First-principles data

At the DFT (r2SCAN) level, tetragonal TaAuAl [I4mm] shows a ΔHf of -0.26 eV/atom.